{"formula": "Al4 Mn3 Ni1", "sg": "Pmmm", "xc": "r2SCAN meta-GGA", "electron occupation of the 3d subshell per manganese atom": 5.9, "normalized first moment of the occupied Mn 3d projected density of states about EF [eV]": -2.43, "electron occupation of the 3d subshell per nickel atom": 8.9, "normalized first moment of the occupied Ni 3d projected density of states about EF [eV]": -2.21, "electron occupation of the 3p subshell per aluminum atom": 2.4, "normalized first moment of the occupied Al 3p projected density of states about EF [eV]": -3.95}
{"formula": "Ni1 Sb2 Zr2", "sg": "P63/mmc", "xc": "r2SCAN meta-GGA", "absorption cross section per unit volume of a small sphere in water from 400 to 700 nm [μm²/μm³]": 15, "absorption cross section per unit volume of a small sphere in water from 700 to 1350 nm [μm²/μm³]": 5.8}
{"formula": "Pd4 Pt2 Sn1", "sg": "C2/m", "xc": "r2SCAN meta-GGA", "ε2^inter(0.5 eV)": 110, "ε2^inter(0.75 eV)": 103, "ε2^inter(1 eV)": 66, "ε2^inter(1.25 eV)": 41, "ε2^inter(1.5 eV)": 29, "ε2^inter(2 eV)": 20}
{"formula": "Zn8In", "sg": "I4/mmm", "xc": "r2SCAN meta-GGA", "mean atomic volume [Å^3/atom]": 15.6}
{"formula": "dipotassium sulfite (K2SO3)", "sg": "P-3m1", "xc": "r²SCAN shifted to the HSE06 gap", "real part of the refractive index at 589 nm with the electric field perpendicular to c": 1.62, "refractive index nc at 589 nm": 1.56}
{"formula": "As2 Sc1 Zr1", "sg": "P4/mmm", "xc": "r2SCAN meta-GGA", "Zr quadrupolar coupling constant CQ (absolute value) [MHz]": 4.48, "highest-frequency Zr NQR line [MHz]": 1.34}
{"formula": "Ge1 La2 Zn5", "sg": "Cmcm", "xc": "r2SCAN meta-GGA", "electron occupation of the 4s subshell per germanium atom": 1.5, "normalized first moment of the occupied Ge 4s projected density of states about EF [eV]": -8.38, "electron occupation of the 4p subshell per germanium atom": 3.5, "normalized first moment of the occupied Ge 4p projected density of states about EF [eV]": -2.13}
{"formula": "In2 Pd9 Ti1", "sg": "P4/mmm", "xc": "r2SCAN meta-GGA", "electron occupation of the 5p subshell per indium atom": 1.9, "normalized first moment of the occupied In 5p projected density of states about EF [eV]": -3.65}